Calculated properties

zinc silicon nitride (ZnSiN2) [P3m1] by DFT (PBEsol) (remark: without LO-TO splitting) → highest Γ-point phonon frequency 1005 cm-1